DFT results

crystal  space group  theory  remark  formation energy from the elements [eV per atom]
Hf5Mn4Co  P4/mmm, tetragonal  MACE-MPA-0 (machine-learned potential)  -  -0.24
KBrCl6  C2/m, monoclinic  hybrid DFT (HSE06)  doubtful: it includes the strain energy of another functional's geometry  -0.50
Hf10Al6N  P-31m, trigonal  PET-OMat-S (machine-learned potential)  -  -0.50
CdPo (cadmium polonide)  F-43m, cubic  RPA@r²SCAN  -  -0.35
LiZrPdIn  P-43m  DFT (r2SCAN)  -  -0.54
Na2CeN2  P-3m1, trigonal  TM  doubtful: the cell isn't fully relaxed  -0.66
ordered AuIn0.25Ga0.25Al0.5S2  Amm2, orthorhombic  DFT (r2SCAN)  -  -0.55
Ni7GeSi6  P4/mmm, tetragonal  DFT (r2SCAN)  doubtful: it includes the strain energy of another functional's geometry  -0.22